DFT results

When the 16 O atoms (those within 4 Å of the defect) at an O vacancy holding two H (charge 0; as two H on metals; the missing O was bonded to 2 Ga and 1 Zn; nearest metals Ga at 1.9 Å, Zn at 2.1 Å, Ga at 2.2 Å, In at 3.4 Å and Ga at 3.7 Å) in low-density amorphous InGaZnO₄ (5.24 g/cm³) is calculated with DFT (r2SCAN) (remark: not checked against measurements; a learned potential made the glass), the mean initial-state chemical shift in O 1s binding energy with respect to the same sites in the defect-free host is 0.01 eV.